rev-vdW-DF2//r2SCAN+rVV10 run on amorphous Si3N4 film surface with NH2 and NH site densities of 4.3 and 4.3 nm⁻², respectively, RuO4 adsorbed on a full inhibitor layer of 1,2,4-triazole (bound by triazole + NH2* → C2H2N3* + NH3; 3.4 per nm²), 1.16 nm² cell (remark: not checked against measurements; one patch of a glass that a learned potential made; the slab has a lower form) finished: adsorption energy for molecular (undissociated) adsorption, negative if favorable = -0.48 eV
r2SCAN+rVV10 run on bare ruthenium(0001), tricarbonyl(trimethylenemethane)ruthenium adsorbed on a full inhibitor layer of HCOOH (bound by HCOOH → CHO2* + ½ H2; 7.6 per nm²), less one molecule per cell,, 1.57 nm² cell (remark: not checked against measurements; the inhibitors move aside, over an unknown barrier) finished: adsorption energy for molecular (undissociated) adsorption, negative if favorable = -0.84 eV
r2SCAN+rVV10 run on bare tungsten(110), tricarbonyl(cycloheptatriene)molybdenum adsorbed on a full inhibitor layer of acetylacetone (enol) (bound by Hacac → C5H7O2* + ½ H2; 2.7 per nm²), less one molecule per cell,, 1.48 nm² cell (remark: not checked against measurements) finished: adsorption energy for molecular (undissociated) adsorption, negative if favorable = -4.14 eV
rev-vdW-DF2//r2SCAN+rVV10 run on amorphous Al2O3 with 7.2 OH per 100 Å² of surface, tricarbonyl(trimethylenemethane)ruthenium adsorbed on a full inhibitor layer of bis(dimethylamino)dimethylsilane (bound by SiMe2(NMe2)2 + H* → SiC4H12N* + C2H7N; 1.8 per nm²), 1.11 nm² cell (remark: not checked against measurements; one patch of a glass that a learned potential made; the slab has a lower form) finished: adsorption energy for molecular (undissociated) adsorption, negative if favorable = -0.49 eV
optB88-vdW//r2SCAN+rVV10 run on bare Mo(110), trichloro(cyclopentadienyl)hafnium adsorbed, 1.12 nm² cell (remark: not checked against measurements; the adsorbed molecule has a nearly broken bond) finished: adsorption energy for molecular (undissociated) adsorption, negative if favorable = -2.82 eV
rev-vdW-DF2//r2SCAN+rVV10 run on amorphous SiO2 with 4.1 OH per 100 Å² of surface, bis(ethylcyclopentadienyl)ruthenium adsorbed on a full inhibitor layer of methanesulfonic acid (bound by MeSO3H + OH* → CH3SO3* + H2O; 3.4 per nm²), 1.45 nm² cell (remark: not checked against measurements; one patch of a glass that a learned potential made; the slab has a lower form) finished: adsorption energy for molecular (undissociated) adsorption, negative if favorable = -0.69 eV
rev-vdW-DF2//r2SCAN+rVV10 run on bare TiN(100) slab, MoO2Br2 adsorbed on a full inhibitor layer of acetic acid (bound by AcOH → C2H3O2* + ½ H2; 5.6 per nm²), 1.78 nm² cell (remark: not checked against measurements; the adsorbed precursor is ionized, so this holds only at about one per cell) finished: adsorption energy for molecular (undissociated) adsorption, negative if favorable = -0.65 eV
rev-vdW-DF2//r2SCAN+rVV10 run on amorphous InGaZnO4 with 6.9 OH per 100 Å² of surface, tricarbonyl(trimethylenemethane)ruthenium adsorbed on a full inhibitor layer of (dimethylamino)trimethylsilane (bound by SiMe3(NMe2) + H* → SiC3H9* + C2H7N; 3.4 per nm²), less one molecule per cell,, 1.16 nm² cell (remark: not checked against measurements; one patch of a glass that a learned potential made; the slab has a lower form) finished: adsorption energy for molecular (undissociated) adsorption, negative if favorable = -0.48 eV
ωB97M-V//r2SCAN+rVV10 run on Si(100)-2×1 fully covered by H–Si–Si–OH dimers with the same orientation along the row, bis(ethylcyclopentadienyl)ruthenium adsorbed on a full inhibitor layer of (dimethylamino)trimethylsilane (bound by SiMe3(NMe2) + H* → SiC3H9* + C2H7N; 3.4 per nm²), 1.18 nm² cell (remark: not checked against measurements; crowded by its periodic images) finished: adsorption energy for molecular (undissociated) adsorption, negative if favorable = -0.77 eV
r2SCAN+rVV10 run on amorphous WO3 with an OH density of 4.1 nm⁻², as a model of native W oxide, HfCl4 adsorbed on a full inhibitor layer of bis(dimethylamino)dimethylsilane (bound by SiMe2(NMe2)2 + 2 H* → SiC4H13N* + C2H7N; 2.0 per nm²), less one molecule per cell,, 1.46 nm² cell (remark: not checked against measurements; one patch of a glass that a learned potential made) finished: adsorption energy for molecular (undissociated) adsorption, negative if favorable = -2.06 eV
HSE06-D3(BJ)//r2SCAN+rVV10 run on amorphous HfO2 with 6.7 OH per 100 Å² of surface, HfCl4 adsorbed on a full inhibitor layer of acetic acid (bound by AcOH + OH* → C2H3O2* + H2O; 6.7 per nm²), less one molecule per cell,, 1.19 nm² cell (remark: not checked against measurements; one patch of a glass that a learned potential made) finished: adsorption energy for molecular (undissociated) adsorption, negative if favorable = -1.79 eV
rev-vdW-DF2//r2SCAN+rVV10 run on AlN(0001) surface terminated by NH2 on three quarters of the top Al and by NH3 on the remaining quarter, tetraisopropoxohafnium adsorbed, 1.00 nm² cell (remark: not checked against measurements; crowded by its periodic images; the polar slab has an unscreened field) finished: adsorption energy for molecular (undissociated) adsorption, negative if favorable = -1.14 eV
rev-vdW-DF2//r2SCAN+rVV10 run on bare copper(111), HfCl4 adsorbed on a full inhibitor layer of butanethiol (bound by BuSH → C4H9S* + ½ H2; 6.1 per nm²), less one molecule per cell,, 1.48 nm² cell (remark: not checked against measurements) finished: adsorption energy for molecular (undissociated) adsorption, negative if favorable = -0.45 eV
optB88-vdW//r2SCAN+rVV10 run on bare cobalt(0001), HfCl4 adsorbed on a full inhibitor layer of acetic acid (bound by AcOH → C2H3O2* + ½ H2; 6.8 per nm²), less one molecule per cell,, 1.47 nm² cell (remark: not checked against measurements; the inhibitors move aside, over an unknown barrier) finished: adsorption energy for molecular (undissociated) adsorption, negative if favorable = -2.40 eV
r2SCAN+rVV10 run on amorphous Ta2O5 with 4.7 OH per nm², bis(acetylacetonato)dioxomolybdenum adsorbed, 1.27 nm² cell (remark: not checked against measurements; one patch of a glass that a learned potential made; the slab has a lower form) finished: adsorption energy for molecular (undissociated) adsorption, negative if favorable = -1.95 eV
rev-vdW-DF2//r2SCAN+rVV10 run on amorphous TiO2 with 4.1 OH per 100 Å² of surface, bis(ethylcyclopentadienyl)ruthenium adsorbed on a full inhibitor layer of ethanol (bound by EtOH + OH* → C2H5O* + H2O; 4.1 per nm²), 1.46 nm² cell (remark: not checked against measurements; one patch of a glass that a learned potential made) finished: adsorption energy for molecular (undissociated) adsorption, negative if favorable = -0.66 eV